Simulation summary

MgCd₂Se₃ [P2₁] (uniaxial strain ∥ [010]: +1%) was studied in DFT (PBEsol) (remark: doubtful: it relaxed to a cell whose proportions differ from the given one's by over 8%), where its average volume per atom equals 27.5 Å3/atom. Within DFT (PBEsol), CoAgNi [P3m1] (uniaxial strain ∥ [0001]: -2.25%) (remark: doubtful) is found to have an average volume per atom of 12.5 Å3/atom. Within DFT (PBEsol), Ga5AlP3As3 [Pmm2] is found to have a bulk elastic modulus of 77 GPa. YScAuGa [F4̄3m] was studied in PET-OMat-S (machine-learned potential) (remark: without LO-TO splitting), where its maximum zone-center phonon frequency (no LO-TO splitting) equals 167 cm-1. SiH [P3̄m1] (biaxially strained by -3% in the (0001) plane) was studied in r2SCAN+D3(BJ), where its lowest optical phonon frequency at Γ (imaginary shown as negative) equals 421.4 cm-1. TiVO₄ [P2₁/c] (uniaxial strain ∥ [100]: -2.4%) was studied in DFT (PBEsol), where its electronic density of states near the Fermi level (within about 0.4 eV) equals 0.428 states/eV per atom, its electron spin polarization in an energy window around E_F equals 85.62 % and its maximum site-projected spin moment equals 0.739 μ_B. α-FeSi₂ (uniaxial strain ∥ [100]: -0.75%) was studied in PET-OMat-S (machine-learned potential) (remark: without LO-TO splitting), where its maximum zone-center phonon frequency (no LO-TO splitting) equals 534 cm-1. Within hybrid DFT (HSE06), half-Heusler ScNiBi [F-43m] is found to have a theoretical bandgap of 0.24 eV.